Simulation summary

| compound | symmetry | case | method | remark | γ_surf [J m-2] |
|---|---|---|---|---|---|
| triclinic ordered Sn0.9375Ge0.0625H4(100) slab | P1 | - | r2SCAN+rVV10 | - | 0.09 |
| triclinic Ni2Pt3(121) slab | P-1 | - | DFT (r2SCAN) | - | 1.76 |
| rhombohedral Cu3TaSe3S(21-31) slab | R3m | - | DFT (r2SCAN) | may be polar | 0.64 |
| KAgCO3 | Ibca | (010) surface | DFT (r2SCAN) | - | 0.22 |
| cubic V6GaSn(100) slab | Pm-3 | - | DFT (r2SCAN) | - | 1.96 |
| rhombohedral CaSc2O(10-17) slab | R-3m | - | DFT (r2SCAN) | - | 0.73 |
| orthorhombic BaSnS3(012) slab | Pnma | - | DFT (r2SCAN) | - | 0.42 |
| InN (indium(III) nitride) | - | (21-30) face | r2SCAN+rVV10 | - | 1.72 |
| AlB2-type CaGa2(10-12) slab | P6/mmm | - | DFT (r2SCAN) | - | 0.95 |
| orthorhombic Ba3Sb4(010) slab | Fdd2 | - | r2SCAN+rVV10 | - | 0.51 |
| orthorhombic HfMoAl(001) slab | Imma | - | DFT (r2SCAN) | - | 2.45 |
| Co5Al3 | Cmmm | (001) surface | DFT (PBEsol) | - | 2.39 |
| monoclinic Ca2Si5N8(110) slab | Cc | - | DFT (r2SCAN) | may be polar | 2.24 |
| Y4In2O | I4/mmm | (001) surface | DFT (r2SCAN) | - | 0.75 |
| orthorhombic YNiIn2(021) slab | Cmcm | no spin | DFT (r2SCAN) | - | 1.16 |
| triclinic Sr8BiZr7O24(201) slab | P-1 | - | DFT (r2SCAN) | - | 1.13 |